DFT results

Compound & Symmetry & Method & Shear modulus [GPa] & Young's modulus [GPa] & Poisson ratio & Density [g/cm³] & Hydrostatic bulk modulus [GPa] & Universal anisotropy index \\
\hline
Au₂Sb₂Te & No. 36 & r2SCAN+rVV10 & 14.0 & 39.5 & 0.41 & 10 & 73.4 & 0.75 \\